- WPO5 (No. 15), point defect Cl_{O} (site 2 of 3), sublattice concentration 1/20: hybrid DFT (HSE06) (remark: doubtful: the cells may differ in a second way, such as a distortion that only some of them made, so their differences needn't come from the stated change) N(E) within ~0.4 eV of E_F 0.238 states/eV per atom
- MgSc2Pd3 (P4/mmm), neutral Sc vacancy, 24-atom cell: hybrid DFT (HSE06) N(E) within ~0.4 eV of E_F 0.457 states/eV per atom
- Rh3S8 (No. 148), point defect Se_{S} (4-fold site), sublattice concentration 1/24: LAK N(E) within ~0.4 eV of E_F 0.336 states/eV per atom
- Sn2Mo2S7Te (No. 8), point defect W_{Mo}, sublattice concentration 1/6: hybrid DFT (HSE06) N(E) within ~0.4 eV of E_F 0.205 states/eV per atom
- Sr3Au2Al7 (C2/m), In substituting for Al (7-fold site), 1 in 21: DFT (r2SCAN) N(E) within ~0.4 eV of E_F 0.392 states/eV per atom
- Co11Pd3Ni2 (No. 6), neutral point defect v_{Co} (site 11 of 11), periodic cell with 32 atoms: DFT-PBEsol N(E) within ~0.4 eV of E_F 1.007 states/eV per atom, spin polarisation in the vicinity of the Fermi level -65.08 %, total magnetic moment per cell 40.71 μB, largest atomic spin magnetic moment 1.832 μB
- NpCo2 (No. 227), neutral point defect v_{Co}, periodic cell with 24 atoms: DFT-PBEsol (remark: doubtful) N(E) within ~0.4 eV of E_F 2.083 states/eV per atom, total magnetic moment per cell 13.74 μB, largest atomic spin magnetic moment 2.176 μB
- Be3Nb (No. 166), point defect Hf_{Nb} (16-fold site), sublattice concentration 1/12: HISS (remark: doubtful: the average over energy may be far from the value at the Fermi level itself, and can even change the other way) N(E) within ~0.4 eV of E_F 0.201 states/eV per atom
- diamond cubic Sn, point defect Lu_{Sn}, Lu doping level: 12.5%: DFT (LDA) N(E) within ~0.4 eV of E_F 0.661 states/eV per atom
- Sr4Pt2Au (R-3m): DFT-PBEsol N(E) within ~0.4 eV of E_F 0.525 states/eV per atom
- YRuP (No. 189), point defect Co_{Ru}, sublattice concentration 1/9: hybrid DFT (HSE06) N(E) within ~0.4 eV of E_F 0.223 states/eV per atom
- MoB (No. 15): hybrid DFT (HSE06) N(E) within ~0.4 eV of E_F 0.334 states/eV per atom
- Sr2Au3Sn4Ge (No. 21), point defect Pt_{Au} (5-fold site), sublattice concentration 1/9: OFR2 N(E) within ~0.4 eV of E_F 0.349 states/eV per atom
- Cs2Co3S4 (No. 12), point defect Rb_{Cs}, sublattice concentration 1/8: DFT-PBEsol (remark: doubtful: it relaxed to a cell whose proportions differ from the given one's by over 8%) N(E) within ~0.4 eV of E_F 0.793 states/eV per atom, spin polarisation in the vicinity of the Fermi level 3.30 %, total magnetic moment per cell 8.515 μB, largest atomic spin magnetic moment 0.755 μB
- Y4C5 (Pbam): DFT-PBEsol N(E) within ~0.4 eV of E_F 0.362 states/eV per atom
- Sr3RhN3 (P63/m): DFT (r2SCAN) N(E) within ~0.4 eV of E_F 0.566 states/eV per atom